bixbyite diindium trioxide in Ia-3, Sn_{In}–C_{O}, charge 0, spin 1/2, on the In site with 6 O at a mean 2.18 Å, about C1 symmetry, nucleus: C with 1 Sn at 2.12 Å and 3 In at 2.15 to 2.40 Å, part of the defect and with the most spin by r2SCAN on HSE06 geometries (remark: in a test radical the isotropic part was over 25% off the all-electron value) → ¹³C Fermi contact term a 126 MHz, b(¹³C) (where A∥ = a + 2b) 59.2 MHz
hydroxylated (001) face of monoclinic-phase HfO2 bearing 7.6 bridging OH groups per square nanometer, O atom (bonded to Ru, and to Hf of the surface) of intact adsorbed RuO4, coverage 0.95 per nm² by HSE06 ΔSCF on r2SCAN+rVV10 geometries (remark: not checked against measurements; less sure, as electrons probably drifted into a level that the hole pulls down) → O 1s BE shift (reference: O attached to Ru in RuO4 vapor) -2.16 eV
pristine AlN(10-10), ordered monolayer of the phosphonic acid C6H2F5O3P (R-PO(OH)2 → RPO3H* + H*, R = pentafluorophenyl, H* on a surface anion) by BEEF-vdW on rev-vdW-DF2 geometries (remark: not checked against measurements; a small difference, which magnifies errors; at one density or more, protons moved, so the layer isn't quite the equation's product) → ΔE_rxn per additional molecule for a coverage change from 2.59 to 3.24 nm⁻² (exothermic if negative) -7.5 eV
organosilicate glass (SiCOH) with 25% of its bridges as Si-CH2-Si (Si32C16O48H32 model), reaction Si-C + CH3OH → Si-OCH3 + H-C of one molecule with one Si-C bond, at one 1.86 Å bond picked for a low transition state, with the attacked Si bonded to 3 O and 1 C, and the leaving C to 2 H and 2 Si at angles of 110°, 110° and 112° to the bond by r2SCAN on r2SCAN+rVV10 geometries (remark: barely checked against measurements; the glass is a bond-switching model; probably about 0.2 eV too low, to judge by coupled cluster on molecules) → barrier height ΔE‡ relative to the infinitely separated molecule and glass 1.57 eV, E_act with respect to the molecule's most favorable state next to the bond 1.76 eV